Simulation summary

1. wurtzite AlN(0001) film sandwiched between two Pt(111) electrodes under short-circuit boundary conditions, 8 cation layers thick, fcc Pt strained to match the film, abrupt interfaces, single domain: TASK on r2SCAN+rVV10 geometries (remark: the same calculation in HSE06 missed its lab check; an electrode reconstructed) n-type SBH (polarization away from the interface) 4.39 eV, Φn (P pointing toward the interface) 4.40 eV, hole Schottky barrier height with polarization pointing away from the interface 1.61 eV, hole Schottky barrier height with polarization pointing toward the interface 1.61 eV
2. NH2/NH-terminated amorphous Si3N4 (4.3 NH2/nm², 4.3 NH/nm²), reaction N-H* + HfCp(NMe2)3 → N-Hf(C5H5)(NMe2)2* + HNMe2 (HfCp(NMe2)3 = (cyclopentadienyl)tris(dimethylamido)hafnium) at a full inhibitor layer of 2,2,6,6-tetramethyl-3,5-heptanedione (enol) (bound by Hthd + NH2* → C11H19O2* + NH3; 1.7 per nm²), less one molecule per cell,, cell footprint 1.16 nm², gas pressure set to 10 Pa: transition-state theory on r2SCAN+rVV10 (remark: not checked against measurements; its edge-sharing tetrahedra may be unusually reactive; one patch of a glass that a learned potential made; the reference layer relaxed to a lower form; the slab has a lower form; with estimated vibrations) activation energy of the reaction from the adsorbed state, from the local Arrhenius slope at 250 °C 0.93 eV, log10 of the pre-exponential factor for the reaction from the adsorbed state in s⁻¹ at 250 °C 10.4, common logarithm of the forward reaction rate coefficient (per second, from the adsorbed state) at 250 °C 1.4, log10 of the rate constant of the reverse reaction in s⁻¹ at 250 °C 10.2, log10 of the fraction of impinging molecules that react at 250 °C -9.8
3. an isolated pair of neutral V and Tl atoms, lowest electronic state found, relative to the separate atoms: scalar-relativistic ωB97M-V (remark: not checked against measurements; lacks spin-orbit coupling, which matters here) interaction energy ΔE_int at 1 Å 181.2 eV, interaction energy ΔE_int at 1.1 Å 119.6 eV, interaction energy ΔE_int at 1.2 Å 80.57 eV, interaction energy ΔE_int at 1.3 Å 54.59 eV, interaction energy ΔE_int at 1.4 Å 36.90 eV, interaction energy ΔE_int at 1.5 Å 24.90 eV
4. ZrC [Fm-3m], neutral C vacancy, chemical potentials bounded by the elemental phases or spontaneous vacancy formation, competing compounds not considered: RPBE on r2SCAN geometries (remark: not checked against measurements) formation energy in the Zr-rich limit 0.00 eV, formation energy in the C-rich limit 0.88 eV